DFT results

Calculations on a C atom (bonded to 2 H and C, and to N of the surface) of intact adsorbed C2H4 on pristine GaN (10-10) facet (at a coverage of 1.01/nm²) with r2SCAN+rVV10 yield a length of the C–H bond of 1.10 Å, a C–C bond length of 1.54 Å, an adsorbate–surface C–N bond length of 1.52 Å and a height z (z = 0 at the top heavy atom of the adsorbate-free surface) of 1.5 Å.

Calculations on Mg-doped 4H-SiC (P6₃mc, 3.0×10²¹ cm⁻³, 6.25% of Si sites substituted) (neutral dopant in a periodic supercell, quasi-cubic site with 4 C neighbors, undoped r2SCAN lattice parameters, 3m site symmetry, without SOC) with r2SCAN meta-GGA (remark: not checked against measurements; another form is close in energy, and other methods may prefer it; one dopant per cell can't show mixed charge states) yield a number of mobile carriers per dopant in the bands of the host of 0.00.

Calculations on CHCHCHC* dissociation to CCHCHC* + H* at the (100) surface of iridium with RPBE//rev-vdW-DF2 (remark: not checked against measurements) yield a ΔE of reaction with adsorbates at infinite separation of -0.16 eV.

With r2SCAN meta-GGA, we obtain for Al on B's site next to Si on B's site in h-BN [P63/mmc] (at the measured lattice, charge -1) (remark: such values missed their lab check) an initial-state shift in N 1s core-electron binding energy (ΔCEBE) from its perfect-crystal value, for a single atom 1.2 Å from the defect center of -2.44 eV, an initial-state shift in N 1s core-electron binding energy (ΔCEBE) from its perfect-crystal value, for a single atom 1.8 Å from the defect center of -1.75 eV, an initial-state shift in N 1s core-electron binding energy (ΔCEBE) from its perfect-crystal value, for a single atom 2.3 Å from the defect center of -1.24 eV, an initial-state shift in N 1s core-electron binding energy (ΔCEBE) from its perfect-crystal value, for a single atom 2.4 Å from the defect center of -1.75 eV, an initial-state shift in N 1s core-electron binding energy (ΔCEBE) from its perfect-crystal value, for a single atom 3.1 Å from the defect center of 0.83 eV and a nitrogen 1s initial-state core-level shift (CLS) in binding energy with respect to the pristine crystal, for the one atom with the lower value among 2 inequivalent types 3.2 Å from the center of the defect of -1.47 eV.

With transition-state theory with Eckart tunneling on r2SCAN-D4//ωB97X-D3(BJ), we obtain for the gas-phase reaction Rh(C2H4)2(acac) + HBr → RhH(C2H4)2(acac)Br (acac: acetylacetonate) (remark: the same calculation in ωB97M-V missed its lab check on rates; part of the path wasn't followed, so the barrier may be higher; may be far slower at low pressure) a log₁₀ of the rate coefficient in cm³ molecule⁻¹ s⁻¹ at 100 °C in the high-pressure limit of -14.6, a log₁₀ of the rate coefficient in cm³ molecule⁻¹ s⁻¹ at 200 °C in the high-pressure limit of -14.4, a log₁₀ of the rate coefficient in cm³ molecule⁻¹ s⁻¹ at 300 °C in the high-pressure limit of -14.2 and a log₁₀ of the rate coefficient in cm³ molecule⁻¹ s⁻¹ at 400 °C in the high-pressure limit of -14.0.

With HSE06 hybrid DFT, we obtain for C(O)–Ti(Hf) in HfZrO4 [Pc] (polar orthorhombic phase, Hf and Zr in alternate (001) planes, charge +1, spin 1/2, on the O site with 2 Hf and 1 Zr at a mean 2.11 Å, about C1 symmetry, nucleus: O with 1 C at 1.38 Å, 1 Ti at 1.98 Å and 1 Zr at 2.27 Å, 1.38 Å from the atom with the most spin) (remark: this charge is never the stable one) a local p-channel spin population (PAW-sphere projection) of 0.120 electrons.

With HSE06 hybrid DFT, we obtain for C(N)–Zr(Al) in wurtzite AlN (charge +1, spin 1/2, about C3v symmetry, nucleus: Al with 4 N at 1.89 to 1.90 Å, 2.87 Å from the atom with the most spin) (remark: the isotropic part lacks core polarization) a ²⁷Al principal hyperfine constant Aii (smallest in magnitude) of 5.95 MHz, an intermediate-magnitude principal value of the ²⁷Al hyperfine tensor of 5.95 MHz and a principal ²⁷Al hyperfine coupling of largest magnitude of 6.97 MHz.

Calculations on substitutionally Nb-doped MgZnO2 (Pmc21), Nb_Mg on 3.12% of the Mg sites, 6.6×10²⁰ cm⁻³ (ordered alloy, neutral dopants in a periodic supercell, undoped r2SCAN lattice parameters, without SOC) with TASK on r2SCAN geometries (remark: not checked against measurements) yield a calculated average position of the spin-majority impurity-derived gap band with respect to the valence band top of 3.20 eV, a calculated lowest energy of the dopant-induced majority-spin band in the gap, referenced to the top of the valence band of 3.19 eV, a calculated energy above Ev of the top of the majority-spin impurity band in the band gap of 3.21 eV, a filling fraction of the dopant-induced majority-spin band in the gap of 100 %, a Nb contribution to the majority-spin impurity band in the band gap of 80 % and a contribution of the atoms neighboring Nb to the majority-spin in-gap impurity band of 14 %.

Calculations on an O atom (neighbours Ga at 1.87 Å (which has 4 O), Ga at 1.88 Å (4 O), Ga at 1.97 Å (4 O)) in amorphous InGaO_x (In/Ga = 1/2) (no defects, quench #8, broadening = 1 eV, energy calibrated to expt. ZnO peak) with r2SCAN with half a core hole (remark: such values missed their lab check; a learned potential made the glass) yield an oxygen K-edge photoabsorption onset (defined by σ reaching 0.25 Mb) of 533.24 eV, an intensity-weighted mean energy of the O K-edge absorption (528–548 eV) of 538.97 eV, an energy of the 1st of 2 peaks in the oxygen K-edge X-ray absorption spectrum of 536.5 eV and an O K-edge photoabsorption peak location (no. 2 of 2) of 546.1 eV.

With r2SCAN+rVV10, we obtain for antipolar o-ZrO2 (Pbca) with 12.5% La cation substitution compensated by 3.12% vacancies on the O sublattice (+2% biaxial strain relative to the polar phase's (111) plane, lowest-energy orientation for this phase, one Zr28La4O62 SQS cell) a volume per cation of 35.76 Å3 and a mean in-plane stress (tensile positive) of 5.5 GPa.

With PBEsol + Landauer transport, we obtain for S substituting for Cu at the Σ5 (310)[001] symmetric tilt grain boundary in θ-CuAl2 (solute coverage 2.2 atoms/nm²) (remark: the same calculation in r2SCAN missed its lab check on pure metals' clean boundaries; may include another fault beside the boundary; the solute changed the boundary's structure; may not be converged) a change in specific resistance relative to the clean grain boundary of 0.327 fΩ m², a specific resistance (resistance × area) of 0.774 fΩ m², an average reflection probability R of 42.5 % and a Landauer conductance divided by cross-sectional area of 0.5494 ×10¹⁵ S/m².

With rev-vdW-DF2 on r2SCAN+rVV10 geometries, we obtain for the reaction Hf-N + HCl → Hf-Cl + H-N of one molecule with one Hf-N bond in amorphous-phase Hf2Si2O5N2 (at the bond with the lowest TS energy found) (remark: barely checked against measurements; a learned potential made the glass; probably about 0.2 eV too low, to judge by coupled cluster on molecules; the search is unsure in glasses with a metal; the molecule may have easier ways to react; the attacked bond doesn't fully break) an Ea (from the molecule's lowest state next to the bond) of 0.44 eV.

Calculations on a Cu(Si) center in 4H-SiC [P6_3mc] (4H host, 1 × 10^20 cm^-3 spin-1/2 defects of charge -2 on hexagonal silicon sites, scattering by free electrons and holes omitted) with HSE06 (partly with r2SCAN force constants) + T-matrix and Boltzmann transport (remark: the same calculation in r2SCAN missed its lab check on dopants that give free carriers; the defect's scattering is probably a little low; leaves out scattering by the defect's spin or reorientation; rough, as its electronic state depends on the k-points) yield a defect contribution to the mean phonon scattering rate at 2 THz of 1.1 ns⁻¹, a defect contribution to the mean phonon scattering rate at 3 THz of 7.6 ns⁻¹, a defect contribution to the mean phonon scattering rate at 4 THz of 74 ns⁻¹, a defect contribution to the mean phonon scattering rate at 6 THz of 270 ns⁻¹, a defect contribution to the mean phonon scattering rate at 8 THz of 140 ns⁻¹ and a defect contribution to the mean phonon scattering rate at 12 THz of 110 ns⁻¹.

With transition-state theory with Eckart tunneling on ωB97M-V//ωB97X-D3(BJ), we obtain for the homogeneous gas-phase protolytic reaction between WO(CH3O)3Cl and CH3OH producing WO(CH3O)4 and HCl (remark: this method missed its lab check on rates) a high-pressure-limit log₁₀(reaction efficiency per collision) at 100 °C of -5.8, a high-pressure-limit log₁₀(reaction efficiency per collision) at 200 °C of -5.8, a high-pressure-limit log₁₀(reaction efficiency per collision) at 300 °C of -5.9 and a high-pressure-limit log₁₀(reaction efficiency per collision) at 400 °C of -5.8.

Calculations on a surface O atom (bonded to H and Al, and to Al of the adsorbate; donating an H bond to O; 0.2 Å above the adsorbate-free surface's top heavy atom) beside the adsorbed product of the step O-AlMe2* + O → O-AlMe(CH2)* + OH (earlier: AlMe3 monomer binds at O-H and loses Me as CH4) on hydroxylated α-Al2O3(0001) surface with 15.3 bridging OH groups per nm² (at a coverage of 0.73/nm²) with r2SCAN+rVV10 (remark: the product may have lower forms) yield a length of the O–H bond of 0.99 Å, a length of the O–Al bond of 1.89 Å, an O–Al bond length to the adsorbate of 1.88 Å and a r(H···O) as hydrogen-bond donor of 1.82 Å.

Calculations on an O atom (bonded to 3 In; 3.76 Å from the defect) at interstitial H (charge -1; as H on metal; nearest metals Zn at 1.6 Å, Ga at 1.8 Å, In at 3.1 Å, In at 3.3 Å and In at 3.3 Å) in a-In–Ga–Zn–O with cation ratio In:Ga:Zn = 3:1:1 with r2SCAN meta-GGA (remark: not checked against measurements; a learned potential made the glass; usually not the lowest form at this charge; without the cell's charged background, about 0.2 eV higher per unit of positive charge; with the core hole its sign may differ) yield an O 1s binding energy shift in the initial-state approximation, relative to the O mean in the pristine film of -0.61 eV and an O 1s binding energy shift without final-state effects, relative to the same atom in the absence of the defect of -0.02 eV.

Calculations on an In atom (bonded to 5 O; to 6 O without the defect; 2.57 Å from the defect) at an O vacancy (charge 0; the missing O was bonded to 3 In and 1 Ga; nearest metals In at 1.5 Å, In at 2.4 Å, Ga at 2.5 Å, In at 2.6 Å and In at 2.8 Å) in amorphous InGaO_x (In/Ga = 3/1) with HSE06 on r2SCAN geometries (remark: such values missed their lab check, which had only other elements; a learned potential made the glass; it may ionize in a larger cell; includes a lasting rearrangement of the glass) yield a C_Q (e²qQ/h) of ¹¹⁵In of 225 MHz.

With r2SCAN meta-GGA, we obtain for Ca(La)–H(i) in rhombohedral LaAlO3 [R-3c] (most stable configuration of each charge state) (remark: rough, as the host's stress is far from linear; not checked against measurements) a lowest principal elastic dipole moment at charge 0 (positive sign: defect expands the lattice) of -2.6 eV, an intermediate eigenvalue of the elastic dipole tensor in charge state 0 (positive for lattice expansion) of 2.7 eV and a largest eigenvalue of the defect force-dipole tensor at charge 0 (positive when the defect expands the lattice) of 3.1 eV.

With HSE06 hybrid DFT, we obtain for As(Ga)–Mg(Ga) in cubic GaAs (most stable configuration of each charge state) a (0/-1) thermodynamic transition level above the valence band edge of 1.05 eV, a pressure coefficient of ε(0/-1) − EV of 22 meV/GPa and a d[EC − ε(0/-1)]/dP of 95 meV/GPa.

With r2SCAN+rVV10, we obtain for the reaction Sn(OH)2* + 2 F* → Sn vacancy + SnF2(OH)2(g) at a top Sn atom (originally bonded to 6 F) on SnF4(001) (1.65 nm² cell) (remark: not checked against measurements) an etch product desorption energy of 5.12 eV.

With r2SCAN+rVV10, we obtain for Ni2 cluster adsorbed on Si(111) with 1 ML H (H to top Si atom ratio of 1:1) (putative ground state, reactive adsorption included) (remark: this method missed its lab check; an atom lies within the surface; the lowest form lies wholly beneath the top layer; it reacts with the surface, and a lower structure may well be missing) an E_f/atom, referenced to the bulk metal of 0.82 eV.

With harmonic transition-state theory on rev-vdW-DF2, we obtain for *MoI3 → *MoI2 + *I on Mo5Si3(110) (Si-terminated) (remark: this method missed its lab check on barriers; close to its periodic image, so may depend on the cell's size; the barrier may be too low, as DFT didn't follow the whole path) a 200 °C forward rate constant, log10(k/s⁻¹) of 8.7, a 300 °C forward rate constant, log10(k/s⁻¹) of 9.3, a 400 °C forward rate constant, log10(k/s⁻¹) of 9.7 and a lg(k_rev/s⁻¹) at 300 °C, site-normalised, unit coverages of 5.2.

With PBE0-D3(BJ)//ωB97X-D3(BJ), we obtain for the reactant complex of the gas-phase abstraction Ru(CH2CHCHCH2)(PhEt) + NH2 → Ru(cyclo[C(CHCH3)CHCHCHCHCH])(CH2CHCHCH2) + NH3 (doublet; PhEt: ethylbenzene) (remark: not checked against measurements) a ΔH(298 K) relative to separated reactants of -18.7 kJ/mol.

With DD-r2SCAN, we obtain for Sc on Hf's site next to interstitial H in HfO2 [Pca21] (in its lowest form at each charge) (remark: not checked against measurements) a lowest principal value of the elastic dipole tensor for q = -2, EF = E_VBM (positive = expansive) of -0.8 eV, a middle principal elastic dipole moment at charge -2, Fermi level at VBM (sign convention: positive expands the crystal) of 8.5 eV and a largest elastic dipole eigenvalue at charge -2, Fermi energy at the valence-band maximum (positive if the lattice expands) of 13.5 eV.